First-principles data

Calculations on the (110) surface of calcium arsenide Ca2As (I4/mmm) with r2SCAN yield a VBM depth below vacuum of 2.06 eV. With r2SCAN, we obtain for calcium scandate (Pnma) a bulk modulus B0 of 158 GPa. Calculations on the thallium iron oxide TlFeO3 (Pnma) with r2SCAN+U yield a maximum local magnetic moment of 3.96 Bohr magnetons, a net magnetization of 0.00 T and an energy of the lowest non-ferromagnetic order relative to the ferromagnetic state of -189 meV per magnetic atom. With r2SCAN+DMFT at 600 K with a fixed double counting, we obtain for V13Rh3 intermetallic (Pm-3m) (double counting: fixed, bands: r2scan, kelvin: 600) a relative DMFT spectral weight of the magnetic ions at the poorer gap edge (taken as 0 for no gap or a gap set by a wide band) of 0.00 %. Calculations on LiN3Si2 (Cmc2_1) with AFQMC on cohesion (with the RPA's size correction) yield an AFQMC atomization energy per atom of 5.62 eV atom⁻¹ and a proportion of the cohesion energy arising from correlation effects of 36.4 %. Calculations on O12Sb4V (P1) with the RPA on the spins' coupling (on r2SCAN+U's orbitals) (remark: too small to rank the orders) yield a RPA ferromagnetic stabilization energy of 0.0 meV per magnetic atom. With r2SCAN, we obtain for Li2CaSiO4 (I-42m) a calculated density of 2.97 g/cm³ and a decomposition energy ΔEd (compound minus competing phases) of -19 meV per atom. Calculations on the gadolinium technetium oxide Gd3TcO7 (Amm2) with r2SCAN yield a calculated band gap of 0.53 eV. Calculations on the (105) surface of Ti5TaOs4 intermetallic (P4/mmm) with r2SCAN yield an E_vac − EF of 4.65 eV. With r2SCAN, we obtain for the (231) surface of TaReSi (Ima2) a γ_surf of 2.26 J/m². With r2SCAN, we obtain for the (110) surface of CoBe (Pm-3m) an E_vac − EF of 4.91 eV. Calculations on K2MgSiSe4 (I-42m) with HSEsol yield a calculated band gap of 3.70 eV. Calculations on the titanium molybdenum boride Ti3Mo3B4 (Amm2) with r2SCAN+DMFT at 600 K with a fixed double counting yield a relative DMFT spectral weight of the magnetic ions at the poorer gap edge (taken as 0 for no gap or a gap set by a wide band) of 0.00 %. Calculations on Fe3Pt5 (Ibam) with r2SCAN yield a bulk modulus B0 of 224 GPa. Calculations on Na2CdSn (P63/mmc) with r2SCAN yield a formation energy per atom of -0.29 eV atom⁻¹. With r2SCAN+rVV10, we obtain for the (011) surface of calcium mercury arsenide Ca2HgAs2 (Cmc2_1) a γ_surf of 0.87 J/m². Calculations on the iron platinum nitride FePt2N (P4/nmm) with r2SCAN yield an average volume per atom of 12.6 Å^3/atom. With AFQMC on cohesion (with the RPA's size correction), we obtain for GeK2MgSe4 (I-42m) an AFQMC atomization energy per atom of 3.368 eV atom⁻¹ and a proportion of the cohesion energy arising from correlation effects of 39 %. With r2SCAN, we obtain for the (001) surface of Ba2RhO4 (I4/mmm) a γ_surf of 0.46 J/m². Calculations on the (0001) surface of SbTeBr (P3m1) with r2SCAN+rVV10 yield a γ_surf of 0.17 J/m². With r2SCAN+U, we obtain for the (001) surface of barium strontium titanium oxide Ba7SrTi8O24 (I4mm) (remark: may be polar) a γ_surf of 1.20 J/m². With HSE06, with r2SCAN's spin-orbit correction, we obtain for Ag2Ga2S3Te (C2) a calculated bandgap of the PV cell absorber of 1.94 eV. With r2SCAN, we obtain for gallium arsenide a calculated band gap of 0.96 eV. When it is measured, the band gap is 1.4 eV (cubic, 298 K). With r2SCAN, we obtain for G-phase Al16Ni7Ti6 a formation energy per atom of -0.60 eV atom⁻¹.